monoclinic Cu$_2$HgS$_3$SiTe (Cm, monoclinic) by strained cells' levels (r²SCAN, without spin-orbit coupling) → CBM deformation potential E$_{def}$ 4.2 eV
In2S3 (R3m), temperature: 300, bands: hse06, carriers: electrons, doping: 19 by strained cells' levels (r²SCAN, without spin-orbit coupling) → CBM deformation potential E$_{def}$ 3.3 eV
CdZnSb3As (P41), temperature: 600, bands: hse06, carriers: electrons, doping: 19 by strained cells' levels (r²SCAN, without spin-orbit coupling) → CBM deformation potential E$_{def}$ 1.4 eV
Ba2SiSb2As2 (Fdd2), temperature: 300, bands: hse06, carriers: electrons, doping: 19 by strained cells' levels (r²SCAN, without spin-orbit coupling) → CBM deformation potential E$_{def}$ 1.8 eV
cubic PRhTe (P2$_1$3, cubic), temperature: 600, bands: hse06, carriers: electrons, doping: 21 by strained cells' levels (r²SCAN, without spin-orbit coupling) → CBM deformation potential E$_{def}$ 2.4 eV
tetragonal AgCuGaInTe$_4$ (I$\bar{4}$, tetragonal) by strained cells' levels (r²SCAN, without spin-orbit coupling) → CBM deformation potential E$_{def}$ 6.5 eV
chalcopyrite CdSb$_2$Si, temperature: 600, bands: hse06, carriers: electrons, doping: 19 by strained cells' levels (r²SCAN, without spin-orbit coupling) → CBM deformation potential E$_{def}$ 7.4 eV
B1 lead telluride by strained cells' levels (r²SCAN, without spin-orbit coupling) → CBM deformation potential E$_{def}$ 0.7 eV
trigonal STe$_7$ (P3$_2$21, trigonal), temperature: 600, bands: hse06, carriers: electrons, doping: 19 by strained cells' levels (r²SCAN, without spin-orbit coupling) → CBM deformation potential E$_{def}$ 2.2 eV
Zn2Sb3As (P41), temperature: 900, bands: hse06, carriers: electrons, doping: 19 by strained cells' levels (r²SCAN, without spin-orbit coupling) → CBM deformation potential E$_{def}$ 1.5 eV
rhombohedral Ga$_3$O$_8$RhZn$_2$ (R$\bar{3}$m, rhombohedral), temperature: 300, bands: hse06, carriers: electrons, doping: 19 by strained cells' levels (r²SCAN, without spin-orbit coupling) → CBM deformation potential E$_{def}$ 7.3 eV
monoclinic AsBi$_2$In$_2$Na$_2$Sb$_5$ (P2$_1$/m, monoclinic), temperature: 600, bands: hse06, carriers: electrons, doping: 19 by strained cells' levels (r²SCAN, without spin-orbit coupling) → CBM deformation potential E$_{def}$ 3.2 eV
orthorhombic copper antimony ditelluride (Pnma, orthorhombic), temperature: 600, bands: hse06, carriers: electrons, doping: 19 by strained cells' levels (r²SCAN, without spin-orbit coupling) → CBM deformation potential E$_{def}$ 2.1 eV
InSbO4 (P21/c), temperature: 300, bands: hse06, carriers: electrons, doping: 19 by strained cells' levels (r²SCAN, without spin-orbit coupling) → CBM deformation potential E$_{def}$ 9.1 eV
tetragonal Cu$_2$MgO$_4$ (I4$_1$/amd, tetragonal) by strained cells' levels (r²SCAN, without spin-orbit coupling) → CBM deformation potential E$_{def}$ 1.2 eV
emplectite BiCuS$_2$ by strained cells' levels (r²SCAN, without spin-orbit coupling) → CBM deformation potential E$_{def}$ 1.9 eV
tetragonal Cs$_4$Ga$_{12}$HgP$_4$Sb$_6$ (I$\bar{4}$2m, tetragonal) by strained cells' levels (r²SCAN, without spin-orbit coupling) → CBM deformation potential E$_{def}$ 2.7 eV
Y3Au3Sb4 (I-43d), temperature: 300, bands: hse06, carriers: electrons, doping: 19 by strained cells' levels (r²SCAN, without spin-orbit coupling) → CBM deformation potential E$_{def}$ 1.2 eV
CuCdAuSiTe4 (Pc) by strained cells' levels (r²SCAN, without spin-orbit coupling) → CBM deformation potential E$_{def}$ 6.7 eV
Ag2PdO3 (Cm), temperature: 900, bands: hse06, carriers: electrons, doping: 19 by strained cells' levels (r²SCAN, without spin-orbit coupling) → CBM deformation potential E$_{def}$ 3.6 eV
cubic silver bismuth selenide (Fd$\bar{3}$m, cubic), temperature: 600, bands: hse06, carriers: electrons, doping: 19 by strained cells' levels (r²SCAN, without spin-orbit coupling) → CBM deformation potential E$_{def}$ 3.0 eV
orthorhombic AsLaS (Pnma, orthorhombic), temperature: 900, bands: hse06, carriers: electrons, doping: 19 by strained cells' levels (r²SCAN, without spin-orbit coupling) → CBM deformation potential E$_{def}$ 2.7 eV
trigonal AsBrMgZn (P$\bar{3}$m1, trigonal), temperature: 900, bands: hse06, carriers: electrons, doping: 19 by strained cells' levels (r²SCAN, without spin-orbit coupling) → CBM deformation potential E$_{def}$ 2.5 eV
tetragonal Au$_2$CuSe$_4$Ta (P$\bar{4}$2m, tetragonal), temperature: 600, bands: hse06, carriers: electrons, doping: 19 by strained cells' levels (r²SCAN, without spin-orbit coupling) → CBM deformation potential E$_{def}$ 3.1 eV
tetragonal Al$_3$InSb$_4$ (I$\bar{4}$2m, tetragonal), temperature: 600, bands: hse06, carriers: electrons, doping: 19 by strained cells' levels (r²SCAN, without spin-orbit coupling) → CBM deformation potential E$_{def}$ 2.4 eV
Cu2MgIn2S5 (Cm) by strained cells' levels (r²SCAN, without spin-orbit coupling) → CBM deformation potential E$_{def}$ 4.2 eV
monoclinic Ba$_3$GaN$_3$ (P2$_1$/c, monoclinic), temperature: 900, bands: hse06, carriers: electrons, doping: 19 by strained cells' levels (r²SCAN, without spin-orbit coupling) → CBM deformation potential E$_{def}$ 2.3 eV
monoclinic Cu$_6$HfITaTe$_7$ (Cm, monoclinic) by strained cells' levels (r²SCAN, without spin-orbit coupling) → CBM deformation potential E$_{def}$ 1.5 eV
monoclinic As$_2$SeTe$_2$ (P2$_1$/c, monoclinic), temperature: 600, bands: hse06, carriers: electrons, doping: 19 by strained cells' levels (r²SCAN, without spin-orbit coupling) → CBM deformation potential E$_{def}$ 1.3 eV
Cu3TaTe4 (P-43m), temperature: 600, bands: hse06, carriers: electrons, doping: 19 by strained cells' levels (r²SCAN, without spin-orbit coupling) → CBM deformation potential E$_{def}$ 2.1 eV
rhombohedral In$_3$Li$_3$Ni$_4$PbZr$_4$ (R3m, rhombohedral), temperature: 300, bands: hse06, carriers: electrons, doping: 19 by strained cells' levels (r²SCAN, without spin-orbit coupling) → CBM deformation potential E$_{def}$ 0.2 eV
monoclinic GeSe$_4$Sn$_3$ (Pm, monoclinic), temperature: 900, bands: hse06, carriers: electrons, doping: 19 by strained cells' levels (r²SCAN, without spin-orbit coupling) → CBM deformation potential E$_{def}$ 2.1 eV